DFT results

Cd2Zn8S8TeSe (Pm, No. 6) by DFT-PBEsol → density ρ 4.689 g/cm3, nearest-neighbor distance averaged over all atoms 2.357 Å, lattice parameter a 6.776 Å, lattice parameter b 3.924 Å, cell length c 16.29 Å, interaxial angle β in the conventional cell 97.99 deg
Al5Ga3B2As10 (R3m, No. 160) by DFT-PBE → density ρ 4.209 g/cm3, nearest-neighbor distance averaged over all atoms 2.371 Å, average distance from Ga to its 4 nearest neighbors 2.464 Å, average distance from Al to its 4 nearest neighbors 2.456 Å
LiCuInGaO4 (P3m1, No. 156) by DFT-PBE → density ρ 5.228 g/cm3, nearest-neighbor distance averaged over all atoms 1.890 Å, lattice parameter a 3.183 Å, cell length c 11.55 Å, average distance from Cu to its 2 nearest neighbors 1.857 Å, average distance from Li to its 2 nearest neighbors 1.773 Å
Ca3La intermetallic (Pm-3m, No. 221) by DFT-PBE → density ρ 2.598 g/cm3, nearest-neighbor distance averaged over all atoms 3.883 Å, lattice parameter a 5.492 Å, average distance from Ca to its 12 nearest neighbors 3.883 Å, average distance from La to its 12 nearest neighbors 3.883 Å